According to r²SCAN+rVV10, planar-constrained hexagonal h-Zn0.67Mg0.33O doped with Sc on 4.17% of cation sites and charge-balanced by 2.08% cation vacancies (0 GPa, Zn29Mg16Sc2O48 quasirandom supercell, single configuration) has an effective coordination number of oxygen of 4.6 and a mean bond length of oxygen atoms of 2.034 Å.
At the r²SCAN+rVV10 level, Pca2₁ Hf0.5Zr0.5O2 with 12.5% Ta on cation sites and 6.25% N on anion sites (0 GPa, Hf14Zr14Ta4O60N4 quasirandom supercell, single configuration) shows an effective coordination number of oxygen of 3.4, a mean bond length of oxygen atoms of 2.130 Å, an effective coordination number of nitrogen of 3.7 and a mean bond length of nitrogen atoms of 2.102 Å.
According to r²SCAN+rVV10, polar orthorhombic (Pca21) ZrO2 with La on 6.25% of the cation sites and Ta on 6.25% of the cation sites (clamped to the polar phase's (001) plane at 0% biaxial strain, in its own lowest orientation, one quasi-random Zr28La2Ta2O64 cell) has an effective coordination number of oxygen of 3.3 and a mean bond length of oxygen atoms of 2.144 Å.
At the r²SCAN+rVV10 level, tetragonal (P42/nmc) Hf0.5Zr0.5O2 with Y on 6.25% of the cation sites and H on 3.12% of the anion sites (stress-free, one quasi-random Hf15Zr15Y2O62H2 cell) shows an effective coordination number of oxygen of 3.4, a mean bond length of oxygen atoms of 2.153 Å, an effective coordination number of hydrogen of 2.8 and a mean bond length of hydrogen atoms of 2.122 Å.
At the r²SCAN+rVV10 level, antipolar orthorhombic (Pbca) ZrO2 with Ba on 3.12% of the cation sites and Mo on 3.12% of the cation sites (stress-free, one quasi-random Zr30BaMoO64 cell) shows an effective coordination number of oxygen of 3.3 and a mean bond length of oxygen atoms of 2.138 Å.
At the r²SCAN+rVV10 level, tetragonal P42/nmc HfO2 with Ba and W substituting 6.25% and 6.25% of the cations, respectively (0 GPa, Hf28Ba2W2O64 quasirandom supercell, single configuration) (remark: the tetragonal cell is distorted, and is tetragonal only on average) shows an effective coordination number of oxygen of 3.0 and a mean bond length of oxygen atoms of 2.111 Å.
At the r²SCAN+rVV10 level, Na+Y co-substituted rocksalt ZnO (cation-site fractions: 8.33% Na, 8.33% Y) (0 GPa, Zn40Na4Y4O48 quasirandom supercell, single configuration) shows an effective coordination number of oxygen of 5.7 and a mean bond length of oxygen atoms of 2.152 Å.
According to r²SCAN+rVV10, (Sr, Nb) co-doped monoclinic HfO2 (P21/c) with 3.12% Sr and 6.25% Nb on the cation sites (0 GPa, Hf29Nb2SrO64 quasirandom supercell, single configuration) has an effective coordination number of oxygen of 3.4 and a mean bond length of oxygen atoms of 2.123 Å.